{"formula": "bare tetragonal SrTiO3(001), SrO-ended", "case": "ordered monolayer of the alcohol C8H18O (R-OH → RO* + H*, R = octyl, H* on a surface anion), coverage 3.3 molecules nm⁻², 1 per surface cell", "xc": "rev-vdW-DF2", "remark": "this kind of calculation missed its lab check", "d_SAM (top uncoated-surface atom to top adsorbate atom, excl. H) [Å]": 7.6}
{"formula": "amorphous oxide with a metal composition of In:Ga:Zn = 2:3:1", "case": "O atom (bonded to 1 In and 2 Ga; 2.75 Å from the defect) at an O vacancy holding one H (charge -1; as H on metal; the missing O was bonded to 2 In, 1 Ga and 1 Zn; nearest metals In at 1.7 Å, Zn at 2.2 Å, Ga at 2.3 Å, In at 3.1 Å and Ga at 3.4 Å)", "xc": "HSE06 on r2SCAN geometries", "remark": "such values missed their lab check; a learned potential made the glass; it may ionize in a larger cell; metals trap two of the electrons, and in HSE06 such forms are almost never as stable as charge +1", "NQCC C_Q for ¹⁷O [MHz]": 5.37}
{"formula": "α-AlF3 (11-20)", "case": "reaction AlI2* + F* + SiI4(g) → AlI3* + SiFI3(g) at a top Al atom (originally bonded to 5 F), 1.39 nm² surface cell", "xc": "r2SCAN+rVV10", "remark": "not checked against measurements; a state may be metastable", "reaction energy for uptake of the ligand [eV]": 0.73}
{"formula": "clean (0001) surface of ruthenium", "case": "band of the symmetric C-H stretch of CH3 bonded to C (2 modes per cell) at the reacting site before the step ZnEt* → Zn* + Et* (earlier: ZnEt2 dissociates at its bond to Et), cell area 1.0 nm²", "xc": "PBEsol", "remark": "not checked against measurements", "infrared intensity I⊥ (per cell, field perpendicular to the surface plane) [km/mol]": 20}
{"formula": "Ru(acac)2(CO)2 adsorbed on Al-terminated RuAl(100) precovered with 22.3 Ru per nm²", "case": "1.61 nm² cell, acac: acetylacetonate", "xc": "r2SCAN+rVV10//rev-vdW-DF2", "remark": "the same calculation in rev-vdW-DF2 missed its lab check on clean surfaces; may include the slab's own magnetism; the program warned about an electronic state; the search may have missed a lower arrangement of the layer; it binds differently on the clean surface", "adsorption energy difference from the bare surface (positive if weaker) [eV]": -1.09}
{"formula": "F-doped 2H-WS2 (P63/mmc, 6.25% of S sites substituted, 2.3×10²¹ cm⁻³)", "case": "bulk layered crystal, periodic neutral dopants, undoped r2SCAN+rVV10 lattice, site symmetry m, no SOC", "xc": "r2SCAN on r2SCAN+rVV10 geometries", "remark": "not checked against measurements; another form is close in energy, and other methods may prefer it", "EV(doped) − EV(undoped) with the host cores aligned [eV]": -0.042, "band-unfolding weight of the VBM state [%]": 95, "F share of the VB edge [%]": 0.6, "minority-minus-majority spin splitting of the valence band maximum (VBM) [eV]": 0.043, "shift of the conduction band minimum on doping, referenced to the host atomic cores [eV]": -0.024, "band-unfolding weight of the CBM state [%]": 69}
{"formula": "transfer of one hydrogen atom from (CH3)3CNH2* to the surface, leaving CH3C(CH2)(CH3)NH2*, on Mo(110) initially covered with 2.3 EtCp groups/nm²", "case": "surface cell area 1.75 nm²", "xc": "rev-vdW-DF2", "C-H separation at the saddle point for the dissociating bond [Å]": 1.56, "modulus of the imaginary harmonic frequency of the transition structure on a rigid slab [cm⁻¹]": 1063, "net charge on the adsorbate at the saddle point (Bader partitioning) [e]": -0.40, "E_ZPE(TS) − E_ZPE(IS) [eV]": -0.17}
{"formula": "AlN", "case": "Ca substituting for Al paired with a N vacancy, charge -1, spin 1/2, about C1 symmetry, nucleus: N with 4 Al at 1.91 to 1.92 Å and 1 Ca at 2.95 Å, 1.92 Å from the atom with the most spin", "xc": "r2SCAN on HSE06 geometries", "quadrupolar coupling constant CQ for nitrogen-14 [MHz]": 0.16, "atomic spin population (Voronoi partitioning) [electrons]": 0.050}
{"formula": "ZrSi2", "sg": "Cmcm", "case": "V_Si–Ar complex, energetically most favorable Si site", "xc": "r2SCAN", "remark": "not checked against measurements; includes the vacancy's move to another kind of site", "base-10 logarithm of the number of vacancies per host atom needed to bind half of the argon atoms at 100 °C": -49.6, "base-10 logarithm of the number of vacancies per host atom needed to bind half of the argon atoms at 400 °C": -27.7, "base-10 logarithm of the number of vacancies per host atom needed to bind half of the argon atoms at 800 °C": -17.5}
{"formula": "GaP", "sg": "F-43m", "case": "interstitial Cu at the core of the 30° Shockley partial dislocation with Ga core atoms, Burgers vector 1/6⟨112⟩, line along ⟨110⟩, glide plane (111), core structure: glide set, with its core atoms paired along the line, one defect per 15.4 Å of line", "xc": "r2SCAN", "remark": "this method missed its lab check in Si; includes the potential of a charged line, which depends on the cell", "dislocation binding energy for a Fermi level 0.42 eV above the valence band maximum, positive if attractive [eV]": 0.70, "dislocation binding energy for a Fermi level 1.47 eV above the valence band maximum, positive if attractive [eV]": 0.88}
{"formula": "hydroxylated (0001) surface of α-Al2O3 with a bridging OH density of 15.3 nm⁻²", "case": "reaction O-H* + O-AlEt2* → (O)2AlEt* + C2H6 (later ligand exchange; following O-H* + AlEt3 → O-AlEt2* + C2H6; the grafted Al is bonded to one O and one OH of the surface), 1.37 nm² surface cell", "xc": "rev-vdW-DF2//r2SCAN+rVV10", "remark": "not checked against measurements", "reaction energy to the separated products at the best site found [eV]": -1.63}
{"formula": "Ti(C6H6)2 on H-covered, Si-terminated TiSi2(111) (C54 phase, H coverage 13.2 nm⁻²)", "case": "surface cell area 1.82 nm²", "xc": "rev-vdW-DF2", "remark": "the surface itself rearranges; the layer rearranges into a lower form than its reference; the layer has a lower arrangement that the search missed; the search may have missed a lower arrangement of the layer; may include a further rebuilding of the surface", "maximum Ti–C bond distance in the adsorbate [Å]": 2.30, "length of the longest C-C bond within the adsorbed species [Å]": 1.43}
{"formula": "near-interface P vacancy in a pseudomorphic In0.5Ga0.5As/InP(001) heterostructure", "case": "8.2 Å into the InP from interface 1, at a site bonded to 4 In, Fermi level at the VBM of In0.5Ga0.5As, against black P", "xc": "HSE06", "remark": "one site in one model; not checked against measurements", "formation energy, charge state +1 [eV]": 2.40, "formation energy, charge state 0 [eV]": 3.08, "formation energy, charge state -1 [eV]": 3.57}
{"formula": "monoclinic HfO2", "case": "Rh substituting for Hf, charge +1, spin 1, about C1 symmetry, nucleus: Rh with 6 O at 1.84 to 2.14 Å, part of the defect and with the most spin", "xc": "PBEsol on HSE06 geometries", "remark": "transition-metal guests' couplings missed their lab check; the orbital term is left out, and may be large", "A_iso(¹⁰³Rh) [MHz]": 23.4, "anisotropic ¹⁰³Rh hyperfine constant b (A∥ = a + 2b) [MHz]": -9.53}
{"formula": "amorphous oxide with a metal composition of In:Ga:Zn = 3:1:1", "case": "O atom (bonded to 2 In and 2 Ga; 3.23 Å from the defect) at an O vacancy (charge +2; the missing O was bonded to 2 In and 1 Ga; nearest metals Ga at 1.8 Å, In at 2.0 Å, In at 2.5 Å, In at 3.4 Å and Zn at 3.5 Å)", "xc": "r2SCAN", "remark": "not checked against measurements; a learned potential made the glass; includes a lasting rearrangement of the glass; without the cell's charged background, about 0.2 eV higher per unit of positive charge; with the core hole its sign may differ", "initial-state contribution to the O 1s binding energy shift from the average over O atoms in the defect-free film [eV]": 0.96, "O 1s binding energy shift without final-state effects, relative to the same atom in the absence of the defect [eV]": 0.36}
{"formula": "initially bare GaN(10-10), after adsorbing 4.1 Cl per nm²", "case": "reaction HCl(g) → Cl(surface) + 1/2 H2(g), 0.99 nm² cell", "xc": "r2SCAN+rVV10", "remark": "not checked against measurements", "average reaction energy from zero to this coverage [eV]": -0.65}
{"formula": "an extra Zn atom in amorphous Ta3N5", "case": "Fermi level at mid-gap", "xc": "r2SCAN", "remark": "not checked against measurements; a learned potential made the glass", "most stable charge state [e]": 2}
{"formula": "O vacancy near the interface of a SiO2 layer on the polar faces of Al0.25Ga0.75N", "case": "4.1 Å from the N-face Al0.25Ga0.75N (000-1) interface (interface 2) into the amorphous SiO2, bonded to 2 Si", "xc": "TASK", "remark": "one site in one model; a metastable level in HSE06; the same calculation in HSE06 missed its lab check", "ε(+2/+1) − E_VBM, Al0.25Ga0.75N [eV]": 1.04, "ε(+1/0) − E_VBM, Al0.25Ga0.75N [eV]": 0.73}
{"formula": "AlSc", "sg": "Pm-3m", "case": "suspended (110)-oriented film, 0.24 nm in thickness,, conduction along [1-10] at 300 K, thickness of 1 atomic plane", "xc": "r2SCAN", "remark": "not checked against measurements; the relaxation wasn't fully converged; magnetic here, unlike the bulk, perhaps spuriously", "ballistic-limit G/W (chemical potential shift Δμ = -0.2 eV) [G₀/nm]": 2.74, "ballistic-limit G/W (chemical potential shift Δμ = -0.1 eV) [G₀/nm]": 2.24, "ballistic-limit G/W (chemical potential shift Δμ = +0.1 eV) [G₀/nm]": 1.79, "ballistic-limit G/W (chemical potential shift Δμ = +0.2 eV) [G₀/nm]": 1.50}
{"formula": "oxidation of the Si–Ge bond in SiGe (modeled by the cluster SiH3-GeH3) by H2O2 combined with NH3 in aqueous solution", "case": "+3 explicit H2O, [preassociated etchant] = 1 M, stepwise oxidation", "xc": "ωB97M-V/C-PCM//B3LYP-D4", "remark": "this method missed its lab check", "relative Gibbs energy of the pre-reactive complex (25 °C, separated reactants as zero) [kJ/mol]": 37.1, "G_rel of the 1st TS (forming Si–O bond, 25 °C, zero at separated reactants) [kJ/mol]": 62.7, "ΔG(INT) vs. separated reactants (adduct, 25 °C) [kJ/mol]": 57.3, "TS2 free energy at 25 °C referenced to infinitely separated reactants (Ge-O bond making, Si-Ge and O-O bond breaking, H transfer) [kJ/mol]": 83.7, "free energy of the product complex with respect to the isolated reactants at 25 °C [kJ/mol]": -390.0}
{"formula": "monolayer MoS2", "case": "one impact of a neutral 50 eV Ar atom, approach at 75° from perpendicular, extrapolated incoming path passing two first-layer S atoms at 1.74 and 1.81 Å, target temperature 0 K, depth increasing inward from the highest host atom", "xc": "r2SCAN molecular dynamics", "remark": "one trajectory, not a mean", "potential energy change at 26 fs [eV]": 0.52, "potential energy change at 30.2 fs [eV]": 0.58, "potential energy change at 44.6 fs [eV]": 4.07, "potential energy change at 51.6 fs [eV]": 2.36, "potential energy change at 77.8 fs [eV]": 3.33, "potential energy change at 99.6 fs [eV]": 2.39}
{"formula": "diamond (C)", "case": "substitutional Al paired with substitutional O, charge 0, spin 1/2, about Cs symmetry, nucleus: C with 3 C at 1.48 to 1.50 Å, with the most spin", "xc": "HSE06", "isotropic HFCC for ¹³C [MHz]": 146, "¹³C anisotropic hyperfine parameter b (A∥ = a + 2b) [MHz]": 77.9, "atomic spin population (Voronoi partitioning) [electrons]": 0.667, "s-orbital spin population in the atom's PAW sphere [electrons]": 0.035, "site-projected net spin of p character (PAW sphere) [electrons]": 0.425}
{"formula": "hydroxylated anatase TiO2(001) surface (4.7 terminal OH/nm²)", "case": "C atom (in C11H24N3Zr; bonded to H, 2 C and Zr; one of 5 alike) of reacted ZrCp(NMe2)3 (turned into C11H24N3Zr (with H from the slab, on O)), adsorbate coverage of 0.78 per nm²", "xc": "r2SCAN ΔSCF on r2SCAN+rVV10 geometries", "remark": "its lab check passed, but had no case like this; the real surface's full reconstruction is left out; other products may be lower", "EB(C 1s) (adsorbate-free surface E_vac = 0, calibrated to one experimental line) [eV]": 289.71}
{"formula": "cleavage of the Si–O bond in Si(CH3)(OH)2-OSiH3, a molecular model of low-k organosilicate glass, by aqueous H3PO4", "case": "1 explicit waters beyond the reactants, c(etchant) = 1 mol/L, associative", "xc": "ωB97M-V/SMD//B3LYP-D4", "remark": "this method missed its lab check; the change with temperature is unreliable", "ΔG‡ at 80 °C (maximum rise in G from the reactants or any prior minimum) [kJ/mol]": 100.7, "log10(k_Eyring/s⁻¹) per bond at 80 °C with 1 mol/L etchant": -2.0, "ΔG‡ at 160 °C (maximum rise in G from the reactants or any prior minimum) [kJ/mol]": 115.5, "log10(k_Eyring/s⁻¹) per bond at 160 °C with 1 mol/L etchant": -1.0}